| formula | symmetry | case | method | remark | result | experiment |
|---|---|---|---|---|---|---|
| CuAl2 | No. 71 | - | DFT (PBEsol) | - | length of lattice vector a 2.765 Å; unit-cell parameter b 3.742 Å; lattice constant c 8.279 Å; density ρ 4.556 g/cm3; average nearest-neighbor distance 2.673 Å; closest atom–atom distance 2.668 Å | CuAl2 (θ, tetragonal, I4/mcm): density = 4.34 g/cm³ |
| B2PAs | No. 115 | P_i[0] defect, 32-atom cell, from the pure elements | DFT (PBEsol) | - | ΔEf 6.01 eV | - |
| indium phosphide | - | - | HSE06@PBE | - | calculated energy band gap 1.32 eV | band gap = 1.35 eV (cubic (-43m)) |
| CdI2-type tin diselenide | - | free-standing 2D crystal, 2 layers | PBE+D3 | - | electron affinity (EA) 5.40 eV | SnSe2 (P-3m1): electron affinity = 5.18 eV (n-type) |
| W3TaS8 | No. 25 | - | GFN1-xTB (tight binding) | - | electronic DOS in a window of about ±0.4 eV centered on the Fermi energy 0.287 states/eV per atom | - |
| ZrNa4CO6 | No. 5 | (100) slab, 9.3 Å film | PBE0@PBE | - | calculated min. direct gap 5.238 eV | - |
| Na4SeSO8 | F222 | F substituting for O (4-fold site), 1 in 16 | DFT (LDA) | - | total magnetic moment per cell 1 μ_B; largest local spin magnetic moment μ_spin 0.245 μ_B | - |
| hcp yttrium | - | - | DFT (PBEsol) | - | length of lattice vector a 3.598 Å; lattice constant c 5.567 Å | a = 3.648, c = 5.732 Å (α, 298 K) |
| VNbN2 | No. 156 | (11-20) slab, 4.6 Å film | DFT (PBEsol) | - | electronic DOS in a window of about ±0.2 eV centered on the Fermi energy 0.503 states/eV per atom | - |
| Al5Cu2Ni3 | No. 123 | (110) slab, 8.3 Å film | DFT (PBE) | - | surface energy per unit area 1.34 J/m^2 | - |
| HfSSe | No. 156 | free-standing 2D crystal, 4 layers | HSE06@PBE | doubtful | VBM depth below vacuum 6.10 eV | - |
| AsSbI6 | No. 146 | free-standing 2D crystal, 2 layers | r2SCAN+rVV10 | - | electron affinity (EA) 3.97 eV | - |